Simulation summary

r²SCAN+rVV10 run on BaAu2Bi2 (space group I4/mmm) finished: average volume per atom = 28 Å3/atom
r2SCAN run on Mn3Ni12Sn (space group P4/mmm) finished: average volume per atom = 12 Å3/atom
r2SCAN run on Cu10Zn2Sb4S13 (space group I-42m) finished: average volume per atom = 19 Å3/atom
r2SCAN run on Sc3Ru4Sb (space group R-3m) finished: average volume per atom = 16 Å3/atom
r2SCAN run on Ba2Ag2Au (space group Amm2) finished: average volume per atom = 31 Å3/atom
r2SCAN run on CaNi2RhB (space group P4/mmm) finished: average volume per atom = 13 Å3/atom
r²SCAN+rVV10 run on GdCBr (space group C2/m) finished: average volume per atom = 22 Å3/atom
r2SCAN run on Rb2Ni2ZrSe4 (space group P-1) finished: average volume per atom = 24 Å3/atom